{"compound": "4H-carborundum", "space_group": "#186", "system": "Si–vacancy defect pair (Si(C)–V(C)), 4H polytype, charge +1, spin 1/2, on the quasi-cubic site of C and the quasi-cubic site of C, about C1 symmetry, nucleus: C with 4 Si at 1.86 to 1.90 Å, 3.78 Å from the atom with the most spin", "method": "DFT-HSE06", "principal ¹³C hyperfine coupling constant of smallest magnitude [MHz]": 15.2, "¹³C hyperfine tensor eigenvalue with the second-largest absolute value [MHz]": 15.3, "A(¹³C) principal value (largest in magnitude) [MHz]": 30.6, "core-polarization correction to the ¹³C Fermi-contact hyperfine coupling [MHz]": -5.49}